DFT results

Compound & Symmetry & System & Functional & Remark & Result \\
\hline
gaseous iPrNH2 & - & name: isopropylamine & ωB97M-V//ωB97X-D3(BJ) & - & N 2p share of the orbital emptied by vertical ionization 72 %; H 1s share of the orbital emptied by vertical ionization 13 %; C 2p share of the orbital emptied by vertical ionization 7 %; N 2s share of the orbital emptied by vertical ionization 5 %; root-mean-square radius of the orbital emptied by vertical ionization 1.4 Å \\
interstitial O at the (113) twin grain boundary in C54-phase TiSi2 & - & 1 solute atom per 0.72 nm², axes chosen with a < b < c & RPBE & not checked against measurements; the fracture surfaces are metastable & Rice-Wang change in the work of separation per solute atom (negative if embrittling) (solute left where the cleavage finds it) -1.31 eV \\
P21/c monoclinic phase of HfO2 with Ti dopants occupying 12.5% of cation sites & - & polar-phase (111) in-plane lattice, ε∥ = +2%, this phase in its lowest-energy epitaxial orientation, single quasirandom Hf28Ti4O64 supercell & DFT (PBEsol) & not checked against measurements & mean static permittivity (at fixed strain) 22.3; static permittivity normal to the film (at fixed strain, with its long axis at about 55° to the film's normal, its twofold axis at about 55° to the film's normal and the normal within its obtuse angle) 23.7; mean optical permittivity 5.42; lowest principal static permittivity (at fixed strain) 17.1; middle principal static permittivity (at fixed strain) 24.6; highest principal static permittivity (at fixed strain) 25.1 \\
isolated neutral Ni–Cu atom pair & - & lowest state found, E(AB) − E(A) − E(B) & scalar-relativistic CCSD(T) & not checked against measurements & interaction energy (1.5 Å apart) 5.861 eV; interaction energy (1.6 Å apart) 2.900 eV; interaction energy (1.8 Å apart) -0.169 eV; interaction energy (2 Å apart) -1.440 eV \\
α-quartz SiO2 & P3221 & nitrogen incorporated on the oxygen sublattice, C1-symmetric defect with net charge 0 & HSE06 at r2SCAN's lattice & - & mean distance from N to 2 Si neighbours (for the defect's N) 1.704 Å \\
anatase TiO2 & I41/amd & Sn on Ti's site, charge +1, spin 1/2, about C2v symmetry, nucleus: Sn with 6 O at 2.00 to 2.19 Å, part of the defect, 2.19 Å from the atom with the most spin & DD-PBE0 on HSE06 geometries & - & net spin on the atom (in its Voronoi cell) -0.004 electrons \\
4H-SiC & - & complex of fluorine incorporated on the carbon sublattice and a silicon vacancy, 4H polytype, charge -1, on the Si site with 4 C at 1.88 to 1.89 Å and the C site with 4 Si at 1.88 to 1.90 Å, atom: F with 3 Si at 1.91 to 2.36 Å, part of the defect & r2SCAN ΔSCF & such values missed their lab check, which had only other elements; less sure, as charge may have moved towards the hole & core-level F 1s binding-energy shift (relative to F on C's site at charge +1) -0.43 eV; final-state (screening) part of the F 1s shift (relative to F on C's site at charge +1) -0.31 eV \\
RuO4 on defective single-layer MoS2 (unsupported), with 1 in 16 S sites of the top S layer vacant & - & undissociated, 0.72 molecules/nm² & RPBE-D3//r2SCAN+rVV10 & not checked against measurements; at best metastable, as a reacted form is lower in r2SCAN+rVV10 & adsorption energy (negative if bound) -0.53 eV \\
a vacancy of Sn beside a vacancy of S in free-standing monolayer 1T-SnS2 & - & - & HSE06 hybrid DFT & one charge is never the lowest in HSE06 (negative U); an unsure charge correction; a charge is only barely stable; such values missed their lab check & transition level above valence band (-1/-2) 2.29 eV; transition level below conduction band (-1/-2) 0.23 eV; transition level relative to the vacuum level (-1/-2) -5.15 eV \\
Ga-substituted m-phase Hf0.5Zr0.5O2 (P21/c) with a Ga cation fraction of 12.5% and a compensating O-vacancy fraction of 3.12% & - & fully relaxed, single Hf14Zr14Ga4O62 SQS & r2SCAN meta-GGA & not checked against measurements & shortest edge of the pseudocubic cell 5.115 Å; middle edge of the pseudocubic cell 5.156 Å; longest edge of the pseudocubic cell 5.307 Å \\
β-Si3N4 & P63/m & Zn on Si's site, net spin 1 μB at charge -1 and 0 μB at charge -2 & r2SCAN meta-GGA & this method missed its lab check & transition level above valence band (-1/-2) 1.00 eV; transition level below conduction band (-1/-2) 3.98 eV \\
CH2CHCH2* decomposition to CH2CHCH* + H* over Co/Si-terminated CoSi(100) with 13.7 atoms/nm² of predeposited silicon & - & slab cell with a surface area of 1.17 nm² & r2SCAN+rVV10//rev-vdW-DF2 & not checked against measurements; the surface itself rearranges; the layer rearranges into a higher form than its reference, and a lower one may exist; the slab's lower magnetic state isn't used & reaction energy (each species adsorbed separately) 0.47 eV \\
third intermediate in the aqueous cleavage of the Ge-Ge bond of GeF3-GeH3 (a cluster model of germanium) by HF2⁻ & - & 3 further explicit waters, etchant at 1 mol/L, associative path; at this point: with the bond broken and a new group on the center & B3LYP-D4/C-PCM & - & Ge-Ge distance (bond to the leaving group) 4.411 Å \\
Al & Fm-3m & Cu-S pair (Cu on Al's site and S off-centre on a vacant Al site), 108-site supercell, 4.10 Å apart, on lattice sites 4.88 Å apart, sharing 2 host neighbours, S beside 3 Al & r2SCAN meta-GGA & - & change in the relaxation volume on pairing 0.9 Å³; largest displacement of a host atom 0.14 Å; Bader charge of Cu -0.89 e; shortest Cu-Al distance 2.67 Å; displacement of Cu off the lattice site 0.09 Å; Bader charge of S -1.80 e \\
aqueous cleavage of the Si-C bond of Si(OH)3-CH2Cl (a cluster model of a low-k film, as made or after a plasma) by OH⁻ & - & with 3 extra explicit water molecules and 1 M etchant, via an associative route & LC-ωPBE-D3(BJ)/SMD//B3LYP-D4 & this method missed its lab check & Gibbs energy of the reactant complex relative to the separated reactants (25 °C) -7.2 kJ/mol; Gibbs energy of the first transition state relative to the separated reactants (Si-O forms and H transfer, 25 °C) 52.2 kJ/mol; Gibbs energy of the intermediate relative to the separated reactants (adduct, 25 °C) 21.4 kJ/mol; Gibbs energy of the second transition state relative to the separated reactants (Si-C breaks and H transfer, 25 °C) 100.7 kJ/mol; Gibbs energy of the product complex relative to the separated reactants (25 °C) -101.9 kJ/mol \\
H adsorbed on free-standing single-layer GaSe & - & - & r2SCAN+rVV10 + SOC & the same atoms are lower as another defect; one charge is never the lowest in HSE06 (negative U); such values missed their lab check & transition level above valence band (+1/0) 1.51 eV; transition level below conduction band (+1/0) 1.06 eV; transition level relative to the vacuum level (+1/0) -4.55 eV; transition level above valence band (0/-1) 1.58 eV; transition level below conduction band (0/-1) 0.99 eV; transition level relative to the vacuum level (0/-1) -4.48 eV \\
amorphous phase of InGaZnO4 (270 K/ps quench) & - & metal atom (of those within 4 Å) whose 1s level changes most at interstitial H (charge +1) & r2SCAN ΔSCF & not checked against measurements; a learned potential made the glass; without the cell's charged background, about 0.2 eV higher per unit of positive charge; some sites include a lasting rearrangement of the glass & core-level Zn 2p binding-energy shift (relative to its element's mean in the defect-free film, highest of 12 sites where that is Zn) 1.13 eV; core-level Zn 2p binding-energy shift (relative to its element's mean in the defect-free film, mean over the 4 sites where it's bonded to 3 O) 0.63 eV; core-level Zn 2p binding-energy shift (relative to its element's mean in the defect-free film, mean over the 7 sites where it's bonded to 4 O) 0.27 eV \\
interstitial F at the Σ7 (321)[-111] symmetric tilt grain boundary in CsCl-type NiAl & - & 1 solute atom per 0.92 nm² & DFT (PBEsol) & not checked against measurements & Rice-Wang change in the work of separation per solute atom (negative if embrittling) (solute at its most stable site on either fracture surface) -2.67 eV \\
bare Co(0001) & - & MoCl5 adsorbed on a full inhibitor layer of aniline (bound by aniline → C6H6N* + ½ H2; 2.0 per nm²), less one molecule per cell,, 1.47 nm² cell & rev-vdW-DF2//r2SCAN+rVV10 & not checked against measurements; its electronic state is in doubt & molecular adsorption energy (negative if bound) -4.10 eV \\
amorphous indium gallium zinc oxide with an atomic ratio of In:Ga:Zn = 2:1:1 & - & O atom (of a hydroxyl; neighbours In at 2.18 Å (which has 5 O), In at 2.28 Å (6 O), In at 2.38 Å (5 O); H at 0.977 Å; 0.98 Å from the defect) at interstitial H (charge +1; as a hydroxyl; nearest metals In at 2.6 Å, Ga at 2.6 Å, In at 2.7 Å, Ga at 2.8 Å and In at 2.8 Å), 1 eV broadening applied, energy calibrant: measured ZnO peak & LAK with a full core hole on r2SCAN geometries & such values missed their lab check; a learned potential made the glass & onset of the O K-edge absorption (where the cross-section reaches 0.25 Mb) 533.62 eV; centroid of the O K-edge absorption (over 528 to 548 eV) 539.15 eV; peak energy of the O K-edge absorption (1st of 3 peaks) 535.8 eV; peak energy of the O K-edge absorption (2nd of 3 peaks) 539.6 eV; peak energy of the O K-edge absorption (3rd of 3 peaks) 544.7 eV \\
isolated neutral Sr–Tl atom pair & - & positive sign corresponds to δ+ on Tl, lowest electronic state obtained & scalar-relativistic r2SCAN & - & dipole moment (0.8 Å apart) -5.82 D; dipole moment (0.9 Å apart) -5.77 D; dipole moment (1 Å apart) -6.12 D; dipole moment (1.1 Å apart) -6.67 D; dipole moment (1.2 Å apart) -7.27 D; dipole moment (1.3 Å apart) -7.80 D \\
OH adsorption on clean Ia-3 Y2O3(111) & - & undissociated, 0.52 molecules/nm² & ωB97M-V//r2SCAN+rVV10 & not checked against measurements & adsorption energy (negative if bound) -2.39 eV \\
SO2/monoclinic HfO2(-111) adsorption system, bare surface & - & undissociated, 0.76 molecules/nm² & r2SCAN+rVV10 & - & net Bader charge on the adsorbate -0.12 e; vacuum level shift on adsorption 0.19 eV \\
the aqueous conversion of [Fe(C2H8N2)2(H2O)2]³⁺ (octahedral, doublet, ligand bound by 4 amine N) to [Fe(C2H8N2)(C2H9N2)(OH)(H2O)2]³⁺ (octahedral, sextet, ligand bound by 3 amine N, protonated at amine N) & - & balanced by liquid water; ligand, in any protonation state: ethylenediamine & r2SCAN-D4/SMD//B3LYP-D4 with no outer waters & not checked against measurements & standard Gibbs energy change at 25 °C -8.5 kJ/mol \\